Calculated properties

Crystal	Space group	System	experiment	Functional	Remark	Result
adsorbate-free Ir(111)	-	Br atom (bonded to Si, and to Ir of the surface; one of 3 alike) of intact adsorbed SiBr4, 0.98 nm⁻² coverage	-	r2SCAN on r2SCAN+rVV10 geometries	at best metastable, as a reacted form is lower	ground-state partial charge on Br from Bader analysis -0.38 e; q_Bader(Br) with the core hole (hole charge included) 0.05 e; increase in the adsorbate's Bader electron population with the core hole (an overestimate of the charge transfer) 0.76
alpha-Al2O3	-	lead atom occupying an aluminum lattice site (Pb_Al), charge 0, spin 1/2, about C3 symmetry, nucleus: Pb with 6 O at 2.10 to 2.33 Å, part of the defect and with the most spin	-	HSE	the isotropic part lacks core polarization	Fermi-contact hyperfine coupling of ²⁰⁷Pb 42452 MHz; anisotropic ²⁰⁷Pb hyperfine constant b (A∥ = a + 2b) 43.4 MHz
a-InGaZnO4 (6.9 OH/nm²)	-	Zn atom (bonded to 2 C, and to O of the surface) of intact adsorbed ZnEt2, 0.43 nm⁻² coverage	-	HSE06 ΔSCF on r2SCAN+rVV10 geometries	its lab check passed, but had no case like this; one small patch, and a learned potential made the glass; the surface is metastable, as it has a lower form; its calibration, in a metal, may not carry over	binding energy E_b of the zinc 2p3/2 level with respect to the vacuum level of the surface without adsorbates (calibrated to one measured line) 1026.47 eV
CH adlayer on the Al-terminated NiAl (100) facet	-	lateral cell area: 1.0 nm²	-	rev-vdW-DF2	-	work function for an areal density of 1.0 adsorbates per nm² 4.09 eV; average Bader charge per adsorbate at a coverage of 1.0 nm⁻² -2.15 e; work function for an areal density of 4.0 adsorbates per nm² 3.79 eV; average Bader charge per adsorbate at a coverage of 4.0 nm⁻² -2.15 e; work function for an areal density of 8.0 adsorbates per nm² 3.67 eV; average Bader charge per adsorbate at a coverage of 8.0 nm⁻² -2.08 e
amorphous mixed oxide of indium, gallium and zinc in the atomic proportions 3:1:1	-	O atom (bonded to 2 In, 1 Ga and 1 Zn; 3.99 Å from the defect) at an O vacancy with one H 3.9 Å away (charge +1; as H on metal; the missing O was bonded to 1 In and 3 Zn; the metals nearest to the vacant site are Zn at 2.0 Å, Zn at 2.1 Å, Zn at 2.4 Å, In at 2.5 Å and In at 3.0 Å)	-	LAK on r2SCAN geometries	such values missed their lab check; a learned potential made the glass	¹⁷O QCC (C_Q) 2.09 MHz
fourth transition state in the aqueous cleavage of the Si-O bond of Si(OSiH3)2(O⁻)-OSiH3 (a cluster model of SiO2 in an alkali) by acid hydrolysis with H3O⁺	-	3 further explicit waters, etchant at 1 mol/L, associative path; at this point: Si-O breaks	-	ωB97M-V/SMD//B3LYP-D4	-	Si–O(leaving group) Wiberg bond index 0.19; net atomic charge of the silicon centre from intrinsic atomic orbitals 1.91 e; leaving-oxygen IAO charge -0.87 e
O vacancy with added S near the amorphous HfO2/amorphous SiO2 interface	-	d_int = 1.2 Å (in a-HfO2, from interface #1)	-	TASK	one site in one model; the passivant doesn't stay bonded at the defect; the defect moves or rebonds away from this site; includes a wider rearrangement of the stack; an unsure charge correction; the same calculation in HSE06 missed its lab check	E_t − E_v (+6/+4), a-HfO2 1.29 eV
solid Fe2(StBu)2(NO)4	-	molecular solid, C2/m, 1 f.u. per primitive cell	-	rev-vdW-DF2	this method missed its lab check on differences between like compounds; melting and decomposition are ignored; this method overstates metal-organics' vapor pressures, on average over tenfold; this functional's sublimation energies depend on the pseudopotentials	log10 of the vapor pressure in Pa at 25 °C -1.8; log10 of the vapor pressure in Pa at 50 °C -0.3; log10 of the vapor pressure in Pa at 100 °C 2.2; log10 of the vapor pressure in Pa at 150 °C 4.0; temperature for a sublimation pressure of 1 Torr 373 K
a-SiO2 with 4.1 OH/nm²	-	etch step (*O)3SiF + HF(g) → (*O)2SiF2 + *OH (HF breaking the Si-O back bond), initial bond lengths at one Si site: Si–F 1.59 Å, Si–O 1.60, 1.63, 1.63 Å, cell area 1.45 nm²	-	RPBE//r2SCAN+rVV10	r2SCAN+rVV10 missed its lab check on barriers; one patch of a glass that a learned potential made; one site of one small amorphous model; the reference surface relaxed to a lower form; the surface is metastable, as it has a lower form	E_a from the adsorbed state 1.16 eV
hydroxyl-terminated hexagonal La2O3(0001) with a surface OH density of 10.0 nm⁻²	-	O atom (in C2H6AlO; bonded to H and Al, and to La of the surface; accepting 2 H bonds from O) of the adsorbed product of the step O-AlEt2* + H2O → O-AlEt(OH)* + C2H6 (earlier: AlEt3 monomer binds at O-H and loses Et as C2H6), 0.83 nm⁻² coverage	-	r2SCAN ΔSCF on r2SCAN+rVV10 geometries	its lab check passed, but had no case like this; one of several forms of this termination; the surface is metastable, as it has a lower form; the product may have lower forms; a little less sure, as it converged slowly	binding energy E_b of the oxygen 1s level with respect to the vacuum level of the surface without adsorbates (calibrated to one measured line) 535.93 eV
H2O2* → OOH* + H* on Rh(111) precovered with 9.9 CO/nm²	-	lateral cell area: 1.01 nm²	-	optB88-vdW//rev-vdW-DF2	the same calculation in rev-vdW-DF2 missed its lab check on clean surfaces' barriers; the clean surface's value is doubtful	change in transition-state energy from the clean surface, with both energies relative to the gas 0.47 eV
dissociation of adsorbed Al(C2H5)2Br into adsorbed Al(C2H5)Br and C2H5 on the Al-terminated (110) surface of D0₂₃ ZrAl3	-	-	-	r2SCAN+rVV10//rev-vdW-DF2	this method puts whole depositions too far uphill	ΔE_rxn (species adsorbed separately) -0.02 eV
Si0.5Ge0.5(100)-(2×1), with one H on each dimer atom	-	band of the Ge-H stretch of GeH bonded to Ge and two Si (one mode per cell) at the reacting site after the step Si-H* + Hf(NEtMe)4 → Si-Hf(NEtMe)3* + HNEtMe, 1.2 nm² cell	-	r2SCAN+rVV10	one random arrangement of the alloy; the product may have lower forms	ω_harm 2052 cm-1; anharmonic wavenumber ν̃_anh (Morse approximation) 1973 cm-1; harmonic frequency with H replaced by D 1461 cm-1
gas-phase abstraction Rh(MeCp)(chd) + OH → Rh(cyclo[C(CH2)CHCHCHCH])(chd) + H2O	-	chd: 1,3-cyclohexadiene	-	ωB97M-V on a saddle from the learned potential OrbMol-v2	not checked against measurements; DFT didn't confirm this saddle	TS electronic energy relative to isolated reactants (doublet surface) 8.4 kJ/mol
hydroxylated wurtzite ZnO(0001) (5.6 bridging OH/nm²)	-	surface Zn atom (bonded to 4 O; 1.3 Å below the adsorbate-free surface's top heavy atom; one of 2 alike) beside intact adsorbed N2H4, 0.92 nm⁻² coverage	-	PBEsol ΔSCF on r2SCAN+rVV10 geometries	the slab has an unscreened polarization field; the slab's own field lowers the top's lines by roughly 0.2 eV against the substrate's; its calibration, in a metal, may not carry over; a bond of the surface opens	binding energy E_b of the zinc 2p3/2 level with respect to the vacuum level of the surface without adsorbates (calibrated to one measured line) 1024.55 eV
SnF4 (001)	-	reaction Sn(HCOO)3* + F* + HCOOH(g) → Sn(HCOO)4* + HF(g) at a top Sn atom (originally bonded to 6 F), A = 1.65 nm² per surface cell	-	rev-vdW-DF2//r2SCAN+rVV10	not checked against measurements; a state may be metastable	reaction energy of the ligand's uptake -0.24 eV
bare W(110)	-	ordered monolayer of the carboxylic acid C13H23F3O2 (R-COOH → RCOO* + ½ H2, R = 12,12,12-trifluorododecyl), 3.54 molecules per nm², 1 per cell	-	optB88-vdW on rev-vdW-DF2 geometries	not checked against measurements; noisy by about 0.05 eV	Φ_bare 5.06 eV
the reaction Cu(C2H4)* → Cu* + C2H4* on Al/Cu-terminated θ-CuAl2(101)	-	-	-	harmonic transition-state theory on rev-vdW-DF2	this method missed its lab check on barriers	lg(k_fwd/s⁻¹) at 200 °C 7.2; lg(k_fwd/s⁻¹) at 300 °C 7.9; lg(k_fwd/s⁻¹) at 400 °C 8.5; log10 of the backward rate constant in site⁻¹ s⁻¹ at 300 °C and unit coverages 9.1
Pt	Fm-3m	(223) surface, unreconstructed, vicinal to (111)	Pt (Fm-3m): mean surface energy 2.28 J/m² (polycrystal)	r2SCAN+rVV10 on rescaled PBEsol geometries	not checked against measurements	surface energy 2.17 J/m²
monoclinic HfO2	-	tantalum–tin defect pair (Ta_Hf–Sn_Hf), spin-polarized, total moment 1 μB at charge state -2 and 2 μB at charge state -3	-	DD-r2SCAN	the pair isn't bound at some charges; the host also self-traps holes; such values missed their lab check	luminescence band width at 0 K for capture of a hole by the defect with charge -3 0.52 eV
Pca2₁ ZrO2 with Y on 3.12% and V on 3.12% of the cation sites	-	zero pressure, single Zr30YVO64 SQS realization, uniform (no nucleation or domain walls) switching via Pbcm with through-plane O displacement past the cations	-	r2SCAN+rVV10	-	volume per cation site at the transition state 33.05 Å^3; calculated bandgap energy (at the transition state) 2.09 eV
β-ZrF4(100) with one added ZrF4 unit	-	reaction Zr* + 4 F* + Hacnac(g) → ZrF3(acnac)(g) + HF(g) (acnac = 4-iminopent-2-en-2-olate) at the added Zr atom (originally bonded to 6 F), 1.54 nm² cell	-	HSE06-D3(BJ)//r2SCAN+rVV10	r2SCAN+rVV10 missed its lab check on which materials etch	overall energy of reaction per atom etched 1.46 eV
ZrSiO4	I41/amd	F on O's site next to P on Si's site, charge +1, spin 1/2, about Cs symmetry, nucleus: O with 1 Si at 1.65 Å and 2 Zr at 2.18 to 2.25 Å, 2.57 Å from the atom with the most spin	-	HSE	this charge is never the stable one	oxygen-17 hyperfine interaction tensor eigenvalue closest to zero -25.6 MHz; ¹⁷O principal hyperfine coupling constant (middle by magnitude) -25.7 MHz; principal component of A(¹⁷O) with the largest absolute value -55.5 MHz; core spin-polarisation contribution to A_iso(¹⁷O) 7.43 MHz
hexagonal GaN	-	vacancy–cadmium defect pair (V_Ga–Cd_Ga), spin-polarized, total moment 1 μB at charge state +1 and 0 μB at charge state 0	-	HISS	the same atoms are lower as another defect; such values missed their lab check	FWHM at 0 K of the luminescence from electron capture by a centre of charge +1 0.45 eV; luminescence band width at 0 K for capture of a hole by the defect with charge 0 0.43 eV